{"compound": "TiSi2", "space_group": "Fddd", "system": "interstitial F, most stable site without zero-point energy, F next to 1 Si and 2 Ti, host Si displaced off the lattice sites", "method": "r²SCAN", "nearest F–Si separation [Å]": 1.73, "nearest F–Ti separation [Å]": 1.97, "distance from F to the nearest ideal Si lattice site (vacant) [Å]": 1.00}